Computed values

HSE06 predicts that CoSnCl5F [P1, triclinic] (remark: doubtful: it includes the strain energy of another functional's geometry) has an E_f of -1.22 eV atom⁻¹.

HSE06 gives Ti3C2N [P-3m1, trigonal] an E_f of -1.34 eV atom⁻¹.

MACE-MPA-0+D3(BJ) (machine-learned potential) gives Sb4O4SeS [Pm] an E_f of -1.02 eV atom⁻¹.

r2SCAN predicts that Ca3Zn2Ga [P4/mmm, tetragonal] has an E_f of -0.32 eV atom⁻¹.

HSE06 gives CuPS [Pnma] (remark: doubtful: it includes the strain energy of another functional's geometry) an E_f of -0.30 eV atom⁻¹.

SevenNet-l3i5 (machine-learned potential) gives KMgAuSe2 [P2/c, monoclinic] an E_f of -0.96 eV atom⁻¹.

r2SCAN+D3(BJ)-ATM gives Sc5AlN6 [Cmmm, orthorhombic] an E_f of -2.05 eV atom⁻¹.

SevenNet-0 (machine-learned potential) gives NaZrAsO5 [C2/c, monoclinic] an E_f of -2.24 eV atom⁻¹.